monoclinic HfO2 in P2_1/c, No. 14, defect pair of Hf-site Mg and the H interstitial, charge 0, spin 1/2, about C1 symmetry, nucleus: Hf with 7 O at 2.04 to 2.27 Å, 2.1 Å from the atom with the most spin by HSE06 (remark: this charge is never the stable one) → local spin population from Voronoi analysis -0.008 electrons, PAW-sphere p spin population of the atom -0.001 electrons, d-orbital spin population in the atom's PAW sphere -0.009 electrons